Relaxed structures from a DFT study of these cases:
- a C dangling bond (backed by three Si) with Al in place of the C near the interface of SiO2 on the polar faces of 4H-SiC
- a C dangling bond (backed by three Si) near the interface of SiO2 on the polar faces of 4H-SiC

They can include metastable forms and reference structures, such as a clean host or a free molecule. Learned potentials proposed many of the starting structures, and made any amorphous part.

A periodic cell (AlC90H7O63Si120, charge +3, net moment 1 μB), relaxed in r2SCAN:
281
Lattice="11.0972 0 0 -0.4268 11.089 0 -0.8096 0.6209 25.9901" pbc="T T T"
C 4.075 4.696 0.505
C 4.919 1.671 0.633
C 3.121 7.693 0.61
C 0.976 5.2 0.712
C 6.136 6.914 0.691
C 8.254 9.058 0.707
C 2.221 10.728 0.731
C 10.792 0.129 0.803
C 7.907 1.059 0.763
C 9.966 3.077 0.817
C 7.024 3.933 0.779
C 9.164 6.098 0.834
C 0.161 8.289 0.793
C 5.25 9.861 0.77
Si 2.729 5.882 1.169
Si 3.658 2.977 1.267
Si 5.739 5.184 1.317
Si 4.841 8.127 1.342
Si 1.846 8.888 1.348
Si 6.986 10.342 1.295
Si 1.345 0.858 1.449
Si 6.57 2.223 1.375
Si 0.625 3.43 1.428
Si 8.711 4.368 1.443
Si 7.829 7.352 1.376
Si 9.951 9.485 1.42
Si 3.998 11.104 1.371
Si 9.563 1.396 1.543
Si -0.226 6.556 1.455
C 2.731 5.872 3.111
C 6.574 2.183 3.241
C 3.608 2.931 3.175
C 5.716 5.146 3.199
C 7.856 7.348 3.242
C 4.853 8.104 3.212
C 1.882 8.85 3.218
C 7.008 10.336 3.194
C 4.003 11.072 3.233
C 1.442 0.71 3.293
C 0.61 3.613 3.28
C 8.719 4.383 3.287
C -0.234 6.589 3.29
C 9.982 9.543 3.271
C 9.58 1.412 3.352
Si 2.327 4.157 3.842
Si 4.43 6.372 3.836
Si 6.147 0.457 3.876
Si 3.167 1.212 3.884
Si 8.276 2.66 3.924
Si 5.301 3.423 3.868
Si 10.436 4.864 3.913
Si 7.422 5.627 3.885
Si 1.483 7.103 3.857
Si 9.565 7.821 3.91
Si 6.568 8.595 3.857
Si 3.586 9.339 3.876
Si 0.601 10.055 3.902
Si 8.7 10.77 3.925
Si 0.185 1.921 3.977
C 2.332 4.15 5.739
C 4.442 6.367 5.729
C 1.485 7.1 5.743
C 6.577 8.588 5.742
C 6.155 0.44 5.756
C 3.171 1.199 5.769
C 0.183 1.919 5.825
C 8.284 2.653 5.786
C 5.304 3.406 5.753
C 10.436 4.869 5.778
C 7.432 5.62 5.759
C 9.575 7.827 5.777
C 3.594 9.33 5.759
C 0.609 10.054 5.781
C 8.71 10.775 5.79
Si 1.47 0.69 6.431
Si 9.563 1.414 6.419
Si 6.573 2.159 6.401
Si 3.603 2.918 6.408
Si 0.631 3.652 6.409
Si 8.719 4.383 6.396
Si 5.719 5.136 6.382
Si 2.753 5.869 6.398
Si -0.223 6.6 6.389
Si 7.854 7.35 6.385
Si 4.872 8.09 6.387
Si 1.898 8.822 6.406
Si 10 9.552 6.42
Si 7.001 10.299 6.416
Si 4.024 11.049 6.409
C 7.858 7.353 8.25
C 1.475 0.689 8.308
C 9.57 1.409 8.277
C 6.576 2.146 8.272
C 3.608 2.906 8.296
C 0.641 3.648 8.275
C 8.728 4.377 8.262
C 5.721 5.132 8.255
C 2.754 5.862 8.287
C -0.215 6.601 8.257
C 4.881 8.084 8.273
C 1.902 8.817 8.287
C 10.007 9.555 8.294
C 7.009 10.299 8.297
C 4.029 11.04 8.296
Si 9.16 6.133 8.846
Si 7.869 0.935 8.938
Si 1.907 2.42 8.946
Si 10.036 3.125 8.873
Si 6.989 3.877 8.856
Si 4.03 4.629 8.934
Si 1.05 5.366 8.93
Si 6.16 6.851 8.906
Si 3.185 7.585 8.932
Si 0.195 8.32 8.92
Si 8.294 9.065 8.922
Si 5.304 9.802 8.938
Si 2.328 10.541 8.935
Si -0.668 11.284 8.932
Si 4.878 1.671 8.956
C 10.053 3.109 10.729
C 6.987 3.863 10.704
C 9.164 6.134 10.691
C 7.88 0.936 10.842
C 1.909 2.423 10.847
C 4.04 4.625 10.836
C 1.054 5.357 10.835
C 6.168 6.844 10.799
C 3.195 7.583 10.834
C 0.196 8.31 10.807
C 8.3 9.059 10.811
C 5.312 9.798 10.838
C 2.329 10.538 10.819
C -0.666 11.288 10.819
C 4.882 1.665 10.878
Si 8.734 4.369 11.123
Si 1.475 0.689 11.431
Si 5.774 5.106 11.407
Si -0.254 6.575 11.416
Si 7.885 7.313 11.407
Si 1.9 8.812 11.437
Si 10.017 9.556 11.419
Si 9.59 1.439 11.474
Si 6.609 2.176 11.466
Si 3.605 2.915 11.511
Si 0.606 3.635 11.476
Si 2.767 5.859 11.47
Si 4.905 8.074 11.478
Si 7.026 10.29 11.455
Si 4.026 11.012 11.492
C 8.746 4.349 12.847
C 1.486 0.686 13.291
C 5.822 5.088 13.289
C -0.277 6.543 13.317
C 7.909 7.28 13.304
C 1.889 8.805 13.314
C 10.026 9.568 13.291
C 7.035 10.283 13.341
C 6.628 2.182 13.402
C 0.573 3.635 13.434
C 2.79 5.869 13.377
C 4.928 8.063 13.421
C 4.032 10.992 13.415
C 9.591 1.462 13.456
C 3.593 2.929 13.471
Si 7.643 5.45 13.818
Si 8.363 2.889 13.901
Si 10.203 4.804 13.873
Si 4.561 6.308 13.933
Si 1.427 7.082 13.914
Si 9.606 7.821 13.866
Si 0.629 10.05 13.907
Si 6.187 0.427 13.964
Si 3.177 1.159 13.974
Si 0.234 1.882 14.014
Si 5.356 3.416 13.972
Si 2.262 4.199 14.043
Si 6.671 8.533 13.98
Si 3.571 9.228 14.038
Si 8.739 10.786 13.952
C 8.724 4.42 15.17
H 1.266 7.154 15.362
O 9.553 7.948 15.502
O 6.12 0.387 15.589
O 2.984 1.046 15.613
O 5.522 3.614 15.615
O 4.796 6.167 15.572
O 6.998 8.568 15.622
O 0.699 10.21 15.561
O 8.743 10.529 15.594
O 0.441 1.656 15.687
O 2.037 4.467 15.676
O 3.364 8.965 15.669
Si 8.5 9.01 16.138
Si 1.563 0.547 16.227
H 8.706 4.469 16.254
Si 5.216 4.916 16.516
H 10.439 1.616 17.03
Si 6.26 0.658 17.143
Si 2.453 5.153 17.075
O 2.456 6.76 17.107
Si 3.126 8.239 17.101
O 7.455 1.718 17.402
O 3.924 4.59 17.448
O 4.912 1.346 17.741
O 6.315 5.27 17.658
O 8.775 8.935 17.718
O 4.588 8.118 17.781
O 1.262 11.505 17.841
O 10.067 1.463 17.92
O 6.146 10.341 17.9
O 2.168 9.098 18.096
Si 8.682 2.12 18.335
O 1.566 4.599 18.335
O 8.811 3.739 18.452
Si 5.621 8.991 18.635
O 9.01 6.412 18.678
Si 8.426 7.919 18.906
Si 1.54 10.322 18.926
Si 4.641 2.136 19.117
O 6.822 7.994 19.078
O 3.071 2.519 19.246
Si 5.889 4.993 19.228
O 5.545 3.422 19.382
Si 8.684 5.021 19.414
Si 1.987 3.635 19.545
O 0.118 10.005 19.649
H 4.842 5.863 19.756
O 8.374 1.581 19.862
O 0.589 2.894 20.011
O 4.881 9.483 19.981
O 7.248 5.164 20.115
O 2.544 10.674 20.188
O 5.061 1.11 20.295
O 9.143 8.434 20.256
O 9.734 4.689 20.669
Si 4.111 10.713 20.651
Si -0.923 9.539 20.768
O 2.445 4.457 20.913
Si -0.473 3.453 21.035
Si 8.718 0.967 21.273
O 9.252 10.781 21.332
O 9.927 2.151 21.835
O 0.931 6.391 21.793
O -0.107 8.9 22.023
O 7.423 0.927 22.231
Si 1.72 5.062 22.201
O 4.586 10.618 22.213
O 0.477 3.785 22.479
Si 0.222 7.512 22.754
Si 5.634 11.513 23.058
O 9.934 6.793 23.216
Al -0.045 2.251 23.282
O 2.459 5.262 23.586
O 5.167 1.538 23.787
O 1.254 7.787 23.971
O 8.774 4.487 24.089
O 0.363 0.693 24.168
O 4.948 6.153 24.233
O 2.59 1.75 24.306
O 4.324 3.77 24.276
O 6.658 8.304 24.263
O 3.936 8.435 24.297
O 2.078 10.164 24.271
O 8.752 10.413 24.339
O 6.222 10.733 24.328
O 9.687 2.154 24.394
Si 9.53 5.916 24.5
Si 3.706 5.19 24.657
Si 4.125 2.272 24.753
Si 5.269 7.631 24.82
Si 2.396 8.629 24.761
Si 7.311 9.687 24.863
Si 1.482 11.486 24.913
Si 9.513 11.659 25.023
Si 8.621 3.258 25.15
O 7.4 2.145 25.329
O -0.145 5.638 25.27
O 8.486 6.786 25.366
H 6.242 4.563 25.673
H -0.685 8.858 25.687
H 4.431 10.489 25.666

A periodic cell (AlC90H7O63Si120, charge +4), relaxed in r2SCAN:
281
Lattice="11.0972 0 0 -0.4268 11.089 0 -0.8096 0.6209 25.9901" pbc="T T T"
C 4.061 4.652 0.504
C 4.901 1.649 0.625
C 3.167 7.67 0.602
C 10.83 0.14 0.741
C 7.945 1.05 0.704
C 7.039 3.909 0.742
C 1.001 5.252 0.68
C 6.148 6.883 0.664
C 8.271 9.047 0.676
C 2.298 10.641 0.731
C 10.011 3.058 0.762
C 9.183 6.087 0.795
C 0.184 8.299 0.765
C 5.286 9.843 0.766
Si 2.768 5.902 1.167
Si 6.602 2.198 1.342
Si 3.732 2.952 1.284
Si 5.776 5.166 1.309
Si 7.846 7.346 1.338
Si 4.876 8.114 1.332
Si 1.881 8.841 1.34
Si 7.02 10.33 1.268
Si 0.594 3.551 1.395
Si 8.737 4.346 1.391
Si -0.23 6.593 1.407
Si 9.966 9.494 1.37
Si 4.027 11.06 1.374
Si 1.387 0.564 1.459
Si 9.603 1.377 1.499
C 3.595 2.907 3.142
C 2.746 5.858 3.094
C 6.59 2.163 3.21
C 0.629 3.603 3.239
C 8.734 4.369 3.243
C 5.729 5.125 3.179
C -0.212 6.574 3.248
C 7.872 7.33 3.209
C 4.876 8.086 3.2
C 1.901 8.826 3.21
C 9.996 9.532 3.236
C 7.029 10.325 3.173
C 4.027 11.052 3.23
C 1.458 0.692 3.271
C 9.593 1.4 3.316
Si 5.326 3.404 3.845
Si 2.337 4.151 3.831
Si 4.451 6.361 3.825
Si 1.496 7.088 3.848
Si 6.59 8.583 3.839
Si 6.17 0.437 3.865
Si 3.187 1.179 3.876
Si 0.188 1.904 3.943
Si 8.293 2.645 3.896
Si 10.438 4.86 3.885
Si 7.441 5.613 3.861
Si 9.577 7.811 3.88
Si 3.607 9.318 3.872
Si 0.605 10.013 3.895
Si 8.716 10.758 3.902
C 6.168 0.426 5.742
C 5.307 3.388 5.726
C 2.34 4.136 5.719
C 10.445 4.856 5.749
C 7.441 5.604 5.734
C 4.451 6.352 5.713
C 1.493 7.084 5.729
C 6.59 8.573 5.725
C 3.606 9.313 5.749
C 3.18 1.183 5.752
C 0.195 1.908 5.792
C 8.293 2.64 5.759
C 9.586 7.813 5.75
C 0.619 10.04 5.767
C 8.722 10.763 5.768
Si 1.478 0.678 6.417
Si 9.571 1.402 6.399
Si 6.583 2.143 6.385
Si 3.61 2.902 6.396
Si 0.637 3.639 6.392
Si 8.726 4.369 6.378
Si 5.728 5.122 6.365
Si 2.762 5.856 6.388
Si -0.215 6.588 6.374
Si 7.864 7.336 6.368
Si 4.885 8.076 6.378
Si 1.91 8.806 6.398
Si 10.005 9.538 6.406
Si 7.013 10.285 6.403
Si 4.038 11.033 6.401
C 8.733 4.365 8.243
C 5.726 5.118 8.237
C -0.211 6.588 8.24
C 7.864 7.339 8.233
C 1.478 0.678 8.29
C 9.575 1.398 8.259
C 6.58 2.135 8.256
C 3.613 2.894 8.281
C 0.644 3.636 8.257
C 2.759 5.849 8.274
C 4.887 8.07 8.261
C 1.907 8.803 8.275
C 10.011 9.542 8.278
C 7.014 10.287 8.283
C 4.035 11.028 8.284
Si 6.993 3.865 8.845
Si 9.164 6.121 8.835
Si 7.873 0.923 8.928
Si 4.883 1.658 8.949
Si 1.91 2.408 8.936
Si 10.039 3.114 8.863
Si 4.035 4.616 8.927
Si 1.055 5.354 8.922
Si 6.166 6.837 8.897
Si 3.191 7.572 8.927
Si 0.198 8.307 8.91
Si 8.297 9.052 8.913
Si 5.31 9.789 8.932
Si 2.333 10.528 8.926
Si -0.664 11.272 8.92
C 10.053 3.099 10.72
C 6.985 3.853 10.692
C 9.164 6.124 10.679
C 7.878 0.926 10.83
C 1.908 2.415 10.834
C 4.039 4.615 10.828
C 1.054 5.348 10.825
C 6.168 6.833 10.789
C 3.195 7.571 10.826
C 0.194 8.299 10.794
C 8.297 9.049 10.801
C 5.311 9.786 10.83
C 2.328 10.528 10.807
C -0.668 11.279 10.804
C 4.88 1.655 10.87
Si 8.728 4.364 11.119
Si 1.471 0.681 11.426
Si 5.77 5.099 11.408
Si -0.258 6.566 11.415
Si 7.881 7.305 11.405
Si 1.896 8.803 11.434
Si 10.012 9.548 11.414
Si 9.585 1.43 11.473
Si 6.605 2.169 11.467
Si 3.601 2.907 11.515
Si 0.604 3.628 11.476
Si 2.765 5.849 11.475
Si 4.902 8.063 11.482
Si 7.02 10.283 11.457
Si 4.022 11.002 11.494
C 8.746 4.334 12.842
C 1.48 0.678 13.279
C 5.821 5.077 13.287
C -0.281 6.533 13.312
C 7.906 7.269 13.298
C 1.881 8.794 13.304
C 10.02 9.558 13.28
C 7.026 10.277 13.342
C 9.587 1.451 13.444
C 6.623 2.174 13.396
C 0.569 3.626 13.425
C 2.787 5.856 13.38
C 4.925 8.05 13.422
C 4.023 10.977 13.411
C 3.587 2.921 13.47
Si 7.638 5.44 13.823
Si 8.356 2.879 13.905
Si 10.197 4.796 13.876
Si 1.422 7.074 13.92
Si 9.6 7.815 13.869
Si 0.621 10.045 13.905
Si 6.172 0.425 13.98
Si 3.169 1.149 13.977
Si 0.226 1.874 14.016
Si 5.35 3.41 13.984
Si 4.557 6.295 13.954
Si 6.666 8.526 13.989
Si 3.558 9.212 14.05
Si 8.732 10.777 13.955
Si 2.25 4.192 14.065
C 8.718 4.41 15.168
H 1.261 7.145 15.368
O 9.547 7.945 15.499
O 0.683 10.211 15.55
O 6.064 0.422 15.596
O 2.969 1.036 15.608
O 5.511 3.608 15.618
O 4.791 6.144 15.586
O 6.997 8.562 15.62
O 8.741 10.52 15.588
O 0.429 1.656 15.676
O 1.999 4.46 15.688
O 3.326 8.921 15.662
Si 1.544 0.547 16.23
Si 8.498 9.006 16.153
H 8.699 4.454 16.254
Si 5.189 4.892 16.551
H 10.415 1.675 17.127
Si 2.407 5.113 17.119
O 2.435 6.725 17.135
Si 3.083 8.22 17.119
Si 6.243 0.724 17.155
O 7.466 1.775 17.32
O 3.884 4.548 17.453
O 6.287 5.237 17.691
O 8.775 8.941 17.724
O 4.913 1.432 17.778
O 4.551 8.15 17.786
O 1.24 11.511 17.834
O 6.106 10.384 17.881
O 10.039 1.498 18.004
O 2.094 9.086 18.071
Si 8.62 2.124 18.387
O 1.509 4.544 18.371
O 8.785 3.74 18.585
Si 5.595 9.033 18.626
O 8.988 6.455 18.743
Si 8.403 7.963 18.945
Si 1.484 10.315 18.92
O 6.794 8.031 19.056
Si 4.589 2.175 19.175
O 3.008 2.534 19.323
Si 5.893 5.013 19.283
O 5.48 3.464 19.482
Si 8.712 5.06 19.511
Si 1.902 3.628 19.639
O 0.056 10.027 19.627
O 8.141 1.435 19.785
H 4.857 5.922 19.768
O 4.862 9.512 19.978
O 7.246 5.195 20.174
O 2.495 10.641 20.172
O 4.983 1.121 20.333
O 0.56 2.966 20.298
O 9.068 8.546 20.297
Si 4.05 10.713 20.65
O 9.817 4.847 20.723
Si 10.092 9.687 20.777
O 2.456 4.566 20.927
Si 8.619 1.099 21.268
Si -0.589 3.512 21.277
O 9.23 10.948 21.326
O 9.491 2.407 21.784
O 1.121 6.672 21.805
O -0.176 9.049 22.047
Si 1.662 5.215 22.123
O 7.314 0.892 22.225
O 4.479 10.591 22.223
O 0.39 4.15 22.626
Si 0.236 7.688 22.738
Si 5.567 11.467 23.035
O 10.004 6.818 23.159
O 2.278 5.16 23.713
O 5.13 1.5 23.815
O 1.192 7.916 24.036
O 8.789 4.488 24.065
O 4.245 3.73 24.239
O 4.956 6.093 24.211
O 3.945 8.32 24.251
O 6.696 8.258 24.264
O 2.351 10.218 24.321
O 8.669 10.477 24.311
O 6.109 10.651 24.316
O -0.026 11.305 24.288
O 2.518 1.757 24.367
O 9.878 2.171 24.363
Al 0.836 4.056 24.446
Si 9.495 5.927 24.376
Si 4.068 2.223 24.731
Si 3.726 5.159 24.667
Si 5.3 7.593 24.785
Si 2.45 8.66 24.752
Si 7.301 9.709 24.815
Si 10.046 0.597 24.865
Si 1.457 11.415 24.877
Si 8.753 3.154 25.042
O -0.095 5.533 25.161
O 7.462 2.121 25.283
O 8.595 6.82 25.339
H 6.265 4.524 25.636
H -0.645 8.892 25.659
H 4.453 10.48 25.665

A periodic cell (AlC90H7O63Si120), relaxed in r2SCAN:
281
Lattice="11.0972 0 0 -0.4268 11.089 0 -0.8096 0.6209 25.9901" pbc="T T T"
C 4.116 4.711 0.499
C 3.14 7.668 0.632
C 10.757 0.045 0.742
C 7.898 1.045 0.738
C 4.857 1.686 0.651
C 10.042 3.012 0.74
C 1.008 5.172 0.69
C 6.15 6.882 0.69
C 8.24 9.01 0.696
C 7.04 3.896 0.772
C 9.181 6.047 0.809
C 0.172 8.247 0.792
C 5.253 9.845 0.781
C 2.233 10.671 0.761
Si 2.76 5.867 1.148
Si 3.512 3.017 1.267
Si 0.901 3.214 1.298
Si 5.762 5.147 1.301
Si 7.845 7.311 1.347
Si 4.859 8.105 1.333
Si 1.854 8.871 1.344
Si 6.997 10.323 1.268
Si 1.285 0.766 1.417
Si 6.544 2.195 1.351
Si 8.778 4.276 1.369
Si -0.203 6.508 1.406
Si 9.95 9.453 1.371
Si 3.976 11.091 1.361
Si 9.599 1.353 1.474
C 2.755 5.828 3.107
C 6.592 2.145 3.236
C 3.648 2.897 3.213
C 0.666 3.549 3.221
C 8.754 4.332 3.243
C 5.741 5.106 3.196
C 7.877 7.303 3.226
C 4.874 8.068 3.213
C 1.898 8.8 3.226
C 7.024 10.3 3.187
C 4.022 11.037 3.239
C 1.454 0.634 3.301
C 9.602 1.369 3.315
C -0.207 6.535 3.26
C 9.995 9.494 3.253
Si 2.349 4.101 3.819
Si 10.484 4.79 3.842
Si 7.455 5.575 3.845
Si 4.453 6.331 3.815
Si 1.504 7.055 3.832
Si 6.592 8.559 3.831
Si 6.163 0.424 3.855
Si 3.175 1.176 3.862
Si 0.215 1.876 3.924
Si 8.304 2.613 3.877
Si 5.32 3.378 3.857
Si 9.59 7.774 3.872
Si 3.601 9.305 3.859
Si 0.614 10.008 3.888
Si 8.724 10.734 3.888
C 2.349 4.117 5.739
C 10.458 4.826 5.742
C 7.454 5.58 5.74
C 4.46 6.331 5.724
C 1.5 7.06 5.735
C 6.595 8.552 5.733
C 6.171 0.407 5.753
C 3.184 1.163 5.768
C 0.199 1.882 5.803
C 8.303 2.616 5.763
C 5.328 3.374 5.759
C 9.593 7.786 5.759
C 3.609 9.294 5.757
C 0.62 10.009 5.784
C 8.727 10.739 5.774
Si 1.481 0.654 6.404
Si 9.583 1.381 6.386
Si 6.593 2.128 6.379
Si 3.62 2.885 6.386
Si 0.647 3.613 6.377
Si 8.742 4.345 6.359
Si 5.74 5.101 6.361
Si 2.768 5.832 6.379
Si -0.208 6.556 6.356
Si 7.872 7.312 6.356
Si 4.887 8.056 6.367
Si 1.91 8.783 6.388
Si 10.012 9.513 6.396
Si 7.018 10.266 6.391
Si 4.037 11.018 6.39
C 8.741 4.348 8.245
C 5.735 5.106 8.249
C -0.205 6.569 8.241
C 7.869 7.323 8.238
C 1.483 0.659 8.298
C 9.581 1.38 8.263
C 6.589 2.117 8.266
C 3.62 2.878 8.291
C 0.651 3.618 8.262
C 2.766 5.835 8.283
C 4.892 8.056 8.268
C 1.913 8.786 8.283
C 10.014 9.523 8.285
C 7.019 10.27 8.288
C 4.04 11.012 8.291
Si 7.001 3.85 8.838
Si 9.17 6.104 8.826
Si 7.88 0.908 8.919
Si 4.889 1.644 8.941
Si 1.916 2.392 8.927
Si 10.046 3.097 8.852
Si 4.041 4.601 8.92
Si 1.06 5.337 8.911
Si 6.171 6.824 8.891
Si 3.195 7.557 8.92
Si 0.203 8.289 8.9
Si 8.301 9.036 8.905
Si 5.314 9.776 8.924
Si 2.336 10.514 8.919
Si -0.659 11.255 8.911
C 10.057 3.089 10.718
C 6.992 3.843 10.694
C 9.169 6.113 10.68
C 7.884 0.915 10.834
C 1.914 2.402 10.839
C 4.045 4.604 10.832
C 1.058 5.337 10.827
C 6.173 6.824 10.794
C 3.199 7.561 10.831
C 0.2 8.288 10.797
C 8.301 9.039 10.806
C 5.316 9.777 10.834
C 2.333 10.517 10.813
C -0.662 11.267 10.807
C 4.887 1.644 10.875
Si 8.739 4.349 11.111
Si 1.478 0.669 11.418
Si 5.778 5.087 11.398
Si -0.251 6.555 11.405
Si 7.888 7.293 11.397
Si 1.902 8.793 11.427
Si 10.02 9.536 11.405
Si 7.026 10.273 11.449
Si 9.593 1.419 11.457
Si 6.612 2.158 11.456
Si 3.608 2.895 11.505
Si 0.61 3.615 11.463
Si 2.771 5.838 11.463
Si 4.908 8.054 11.472
Si 4.029 10.992 11.486
C 8.745 4.336 12.838
C 1.483 0.673 13.281
C 5.821 5.076 13.285
C -0.279 6.53 13.312
C 7.907 7.267 13.3
C 1.884 8.791 13.307
C 10.023 9.554 13.28
C 7.027 10.276 13.343
C 9.591 1.449 13.442
C 6.626 2.173 13.395
C 0.572 3.622 13.425
C 2.79 5.853 13.375
C 4.925 8.05 13.423
C 4.027 10.976 13.415
C 3.59 2.916 13.474
Si 7.643 5.434 13.812
Si 8.362 2.875 13.893
Si 10.202 4.789 13.865
Si 4.56 6.294 13.938
Si 1.427 7.067 13.909
Si 9.602 7.811 13.863
Si 0.624 10.04 13.9
Si 8.736 10.776 13.94
Si 6.177 0.426 13.976
Si 3.171 1.144 13.973
Si 0.23 1.87 14.006
Si 5.354 3.408 13.974
Si 6.668 8.524 13.978
Si 3.562 9.213 14.043
Si 2.255 4.189 14.053
C 8.725 4.402 15.164
H 1.267 7.139 15.358
O 9.545 7.947 15.498
O 6.074 0.445 15.598
O 2.967 1.03 15.609
O 5.514 3.617 15.614
O 4.794 6.158 15.575
O 6.995 8.568 15.617
O 0.681 10.21 15.552
O 8.743 10.526 15.577
O 0.43 1.656 15.674
O 2.01 4.473 15.68
O 3.33 8.944 15.667
Si 8.495 9.015 16.141
Si 1.54 0.546 16.23
H 8.705 4.444 16.25
Si 5.196 4.908 16.537
H 10.401 1.716 17.123
Si 2.414 5.133 17.108
O 2.449 6.749 17.123
Si 3.08 8.25 17.124
Si 6.233 0.765 17.156
O 7.461 1.804 17.336
O 3.893 4.572 17.442
O 6.292 5.271 17.669
O 8.767 8.978 17.712
O 1.665 0.427 17.836
O 4.899 1.484 17.758
O 4.543 8.19 17.802
O 6.082 10.426 17.89
O 10.027 1.538 17.999
O 2.086 9.104 18.083
O 1.51 4.581 18.345
Si 8.614 2.17 18.407
O 8.767 3.793 18.552
Si 5.582 9.077 18.646
O 8.977 6.509 18.726
Si 8.399 8.014 18.947
Si 1.485 10.336 18.947
O 6.787 8.073 19.046
Si 4.581 2.223 19.166
O 3.016 2.614 19.326
Si 5.905 5.048 19.266
O 5.505 3.496 19.452
Si 8.726 5.105 19.5
Si 1.908 3.719 19.662
H 4.86 5.95 19.739
O 0.066 10.05 19.66
O 8.145 1.495 19.804
O 4.861 9.55 20
O 7.252 5.244 20.152
O 2.515 10.677 20.175
O 4.989 1.159 20.3
O 0.568 3.03 20.27
O 9.043 8.626 20.286
O 9.836 4.912 20.674
Si 4.067 10.765 20.685
Si 10.083 9.737 20.819
O 2.447 4.697 20.886
Si 8.643 1.193 21.305
Si -0.527 3.622 21.305
O 9.244 11.028 21.318
O 9.52 2.509 21.74
O 1.046 6.751 21.756
O -0.238 9.073 22.081
O 7.329 0.968 22.235
Si 1.69 5.334 22.151
O 4.516 10.672 22.237
O 0.427 4.262 22.569
Si 0.17 7.691 22.768
Si 5.599 11.541 23.096
O 9.932 6.822 23.157
O 2.446 5.468 23.582
O 5.17 1.572 23.848
O 8.826 4.442 24.057
O 1.123 7.93 24.052
O 4.112 3.726 24.201
O 5.057 6.034 24.248
O 2.584 1.623 24.329
O 9.642 1.987 24.271
O 3.897 8.214 24.271
O 6.648 8.254 24.251
O 8.691 10.328 24.304
O 6.147 10.666 24.321
O -0.048 11.285 24.305
Si 9.5 5.9 24.408
O 2.323 10.159 24.355
Al 0.734 3.923 24.633
Si 3.712 5.195 24.65
Si 4.036 2.234 24.769
Si 5.291 7.544 24.817
Si 2.411 8.609 24.79
Si 7.292 9.662 24.839
Si 1.439 11.38 24.915
Si 9.574 11.599 24.885
Si 8.721 3.097 25.054
O -0.097 5.635 25.148
O 7.36 2.138 25.319
O 8.531 6.77 25.338
H 6.25 4.496 25.667
H -0.652 8.852 25.686
H 4.422 10.472 25.678
